DFT results

Crystal, Space group, Theory, Remark, Softest optical mode frequency at q = 0 (negative if unstable) [1/cm]
Si3C2Ge, "C2, no. 5", SevenNet-0 (machine-learned potential), -, 108.6
LiAuSn2, "P-3m1, no. 164", DFT-LDA, -, 105.8
Ga2Al2GeO8, "C2/m, no. 12", SevenNet-l3i5 (machine-learned potential), -, 110.0
As4P3Br3, Cm, PBE+D3(BJ), -, 31.96
ThPd, "Pnma, no. 62", GGA-PBEsol, -, 50.42
HfZr2TiN2, Amm2, PET-OMAD-S (machine-learned potential), -, -87.23
PbCdTe2, R-3m, GGA-PBEsol, -, 54.89
Hf3SeS5, P31m, PET-OMAD-S+D3(BJ) (machine-learned potential), -, 65.07
NiCuAl, "Cm, no. 8", EAM (force field), doubtful: it relaxed to a cell whose proportions differ from the given one's by over 8%, 75.46
Ga3AlAs3Sb, "P3m1, no. 156", PET-OMAD-S (machine-learned potential), -, 40.54
TiNbMo2, Imm2, PET-OMAD-S (machine-learned potential), -, 172.4
Mn2IrAu, "P4/mmm, no. 123", GGA-PBEsol, not the ground state, 74.91